First-principles data

| Formula | Symmetry | Case | Functional | Remark | Valence band maximum below the vacuum level [eV] |
|---|---|---|---|---|---|
| Ca4Nb2O9 | P21/c | (001) surface, ending in half a plane of O over CaO, from the bulk band edges | r²SCAN | - | 6.89 |
| BaC2O2N2 | R-3c | (10-110) surface, ending in O over N, from the bulk band edges | HSE06 | - | 6.84 |
| Bi2Ge2S5 | P-3m1 | (0001) face, outermost layer S, subsurface Bi, from the bulk band edges | HSE06 | - | 5.92 |
| Ta4SrO11 | P6322 | (10-10) face, outermost layer 2 O, subsurface 2 O and 2 Ta, from the bulk band edges | HSE06 | - | 7.83 |
| Hf2Sr3O7 | Ccce | (001) face, outermost layer 2 O, subsurface Sr3Hf2O3, from the bulk band edges | r²SCAN | - | 6.06 |
| iron trigallide | P42/mnm | (111) face, outermost layer 2 Ga, subsurface Fe, from the bulk band edges | r²SCAN | - | 4.71 |
| SrGa2S4 | Cccm | (010) surface, ending in half a plane of Sr over S, from the bulk band edges | r²SCAN | - | 4.60 |
| AlYS3 | Pnma | (121) face, outermost layer 3 S, subsurface S, from the bulk band edges | HSE06 | - | 7.15 |
| Zn2Cd3TeSe4 | Imm2 | (152) face, outermost layer CdZn2TeSe3, subsurface Cd2Se, from the bulk band edges | r²SCAN+rVV10 | - | 5.49 |
| V2MnAg2BaO8 | P-3 | (10-10) face, outermost layer AgO (out of AgVO2), subsurface VO (out of AgVO2) and O, from the bulk band edges | r²SCAN+U | - | 5.85 |
| In2Se5 | I4/m | (110) face, outermost layer a half layer of Se, subsurface Se and In2Se2, from the bulk band edges | r²SCAN+rVV10 | - | 5.96 |
| SnMnBiO6 | P42nm | (210) face, outermost layer 4 O, subsurface O, BiMnSnO (out of BiMnSnO2) and 3 O, from the bulk band edges | HSE06 | - | 6.89 |
| C2H20CuLi2N6O22P6 | P-1 | (100) face, outermost layer H2O, subsurface O, from the bulk band edges | r²SCAN+rVV10 | - | 6.11 |
| DyCs2Cl5 | Pnma | (001) face, outermost layer Cs, subsurface Cl and 2 Cl, from the bulk band edges | HSE06 | 4f levels left out | 7.15 |
| Ti3Gd2Na2O10 | I4/mmm | (001) face, outermost layer Na, subsurface O, from the bulk band edges | r²SCAN | - | 4.98 |
| Cu6Zn3As4S12 | R3 | (11-20) surface, ending in As over S and ZnS, from the bulk band edges | HSE06 | - | 5.56 |
| CuAu-I-type Ga2SbAs | - | (001) face, outermost layer a half layer of Ga, subsurface As, from the bulk band edges | r²SCAN+rVV10 | - | 4.64 |
| SrMnSeO6 | P312 | (11-20) surface, ending in O over O and O, from the bulk band edges | HSE06 | - | 8.36 |
| NaTb(SO4)2·H2O | P3121 | (11-20) face, outermost layer 2 H, subsurface O (out of 3 O) and 2 O, from the bulk band edges | r²SCAN | 4f levels left out | 7.52 |
| Ba2Mn2OSe2F2 | I4/mmm | (101) surface, ending in half a plane of Se over Mn, from the bulk band edges | HSE06 | - | 5.45 |
| BiLuO3 | C2/c | (11-1) face, outermost layer O, subsurface BiO, from the bulk band edges | r²SCAN | - | 7.03 |
| Ge2TeS | P21/m | (10-1) face, outermost layer Ge, subsurface S, from the bulk band edges | r²SCAN | - | 4.43 |
| NaBe4SbO7 | P63mc | (0001) surface, ending in Be over NaO3, from the bulk band edges | HSE06 | - | 6.70 |
| calcium metatantalate | C2/m | (10-1) face, outermost layer O, subsurface O and TaO, from the bulk band edges | r²SCAN | - | 7.52 |